Simulation summary

Crystal & Symmetry & Case & Theory & Remark & Result \\
\hline
diamond cubic silicon & - & substitutional Sb complexed with a H interstitial defect ($\mathrm{Sb_{Si}}$–$\mathrm{H_{i}}$), total spin moment of 0 μB in the +2 charge state and 1 μB in the +1 charge state & HISS & one charge is never the lowest (negative U); the pair isn't bound at some charges; this method missed its lab check & transition level above valence band (+2/+1) 0.89 eV; transition level below conduction band (+2/+1) 0.54 eV \\
amorphous In-Ga oxide (In:Ga = 1:2) & - & O atom (bonded to 1 In and 2 Ga; 2.88 Å from the defect) at an O vacancy holding one H (charge +1; as H on metal; the missing O was bonded to 2 In and 2 Ga; nearest metals Ga at 1.8 Å, Ga at 2.2 Å, In at 2.3 Å, In at 2.7 Å and Ga at 3.5 Å) & HSE06 on r²SCAN geometries & such values missed their lab check; a learned potential made the glass; includes a lasting rearrangement of the glass & quadrupole coupling C_Q of ¹⁷O 5.55 MHz \\
HF$_2$⁻-induced splitting of the Si–N bond of the water-solvated silicon nitride cluster SiF$_3$-NHSiH$_3$ & - & no further explicit waters, etchant at 1 mol/L, associative path & ωB97M-V/SMD//B3LYP-D4 & this method missed its lab check; with so few waters the separated reactants lie too high, so the etchant seems too reactive & electronic energy of the reactant complex relative to the separated reactants -24.0 kJ/mol; electronic energy of the first transition state relative to the separated reactants (Si-F forms) -23.1 kJ/mol; electronic energy of the first intermediate relative to the separated reactants (adduct) -84.9 kJ/mol; electronic energy of the second transition state relative to the separated reactants (Si-F forms and H transfer) -50.8 kJ/mol; electronic energy of the second intermediate relative to the separated reactants (adduct) -169.2 kJ/mol; electronic energy of the product complex relative to the separated reactants -125.3 kJ/mol \\
unsupported 6-cation-layer (100) slab cleaved from ferroelectric o-HfO$_2$ (Pca21) & - & bare 2×1 slab, polar axis along c & r²SCAN+rVV10 & not checked against measurements & mean cation Bader charge in cation layer 1 (counted from the surface, mean of both faces) 2.59 e; mean cation Bader charge in cation layer 2 (counted from the surface, mean of both faces) 2.65 e; mean cation Bader charge in cation layer 3 (counted from the surface, mean of both faces) 2.66 e \\
amorphous SiO$_2$ with 4.1 OH/nm² & - & reaction C7H18NO2Si* + H* → C3H9N + C4H10O2Si* at a full inhibitor layer of (3-aminopropyl)triethoxysilane (bound by APTES + H* → SiC7H18NO2* + C2H6O; 1.4 per nm²), lateral cell area: 1.45 nm² & ωB97M-V//r²SCAN+rVV10 & r2SCAN+rVV10 missed its lab check on layers' densities and losses; a higher saddle may lie on the way; one patch of a glass that a learned potential made; the saddle covers only part of the step; the slab has a lower form & activation barrier 2.76 eV \\
amorphous In-Ga oxide (In:Ga = 2:1) & - & In atom (neighbours O at 2.12, 2.14, 2.15, 2.16 and 2.25 Å; nearest metal In at 3.21 Å; 4.45 Å from the defect) at an O vacancy (charge +1; the missing O was bonded to 2 In and 1 Ga; nearest metals In at 1.8 Å, In at 2.1 Å, Ga at 2.6 Å, Ga at 3.2 Å and Ga at 3.4 Å) & r²SCAN & not checked against measurements; a learned potential made the glass; this method's Ga and In couplings were 30 to 70% too small in two measured radicals; the isotropic part lacks core polarization; this form is never the stable one in HSE06 & isotropic ¹¹⁵In hyperfine coupling 84.1 MHz; principal ¹¹⁵In hyperfine value (smallest in size) 83.5 MHz; principal ¹¹⁵In hyperfine value (middle in size) 84.0 MHz; principal ¹¹⁵In hyperfine value (largest in size) 84.8 MHz \\
β-Si3N4 & P63/m & Re on Si's site, net spin 2 μB at charge +1 and 1 μB at charge 0 & HISS & this method missed its lab check & transition level above valence band (+1/0) 2.56 eV; transition level below conduction band (+1/0) 4.07 eV \\
monoclinic (P21/c) HfO2 with Er on 18.8% of the cation sites and compensating vacancies on 4.69% of the O sites & - & stress-free, one quasi-random Hf26Er6O61 cell & r²SCAN+rVV10 & - & mean Bader charge of Er 2.20 e; mean Bader charge of Hf 2.71 e; mean Bader charge of O -1.37 e \\
isolated Ru⁰–Sb⁰ atom pair & - & most stable electronic state found, plus sign indicates excess positive charge on the Sb side & scalar-relativistic r²SCAN & - & dipole moment (0.35 Å apart) -2.42 D; dipole moment (0.4 Å apart) -2.83 D; dipole moment (0.45 Å apart) -2.73 D; dipole moment (0.5 Å apart) -3.68 D; dipole moment (0.6 Å apart) -0.70 D; dipole moment (0.7 Å apart) 2.60 D \\
gas-phase dissociative ionization e⁻ + SnH(OMe) → Sn(OMe) + H⁺ + 2 e⁻ & - & - & ωB97M-V//ωB97X-D3(BJ) & not checked against measurements & thermochemical threshold energy at 0 K 16.13 eV \\
elementary step *HCl → *Cl + *H on the Al/Co-terminated (110) surface of CoAl & - & - & RPBE//rev-vdW-DF2 & not checked against measurements & reaction energy (each species adsorbed separately) -1.63 eV \\
gas-phase diatomic GeF dissociating to Ge + F & - & - & CCSD(T)//ωB97X-D3(BJ) & not checked against measurements; an atom's spin-orbit lowering may be too small & bond dissociation energy at 0 K 5.23 eV \\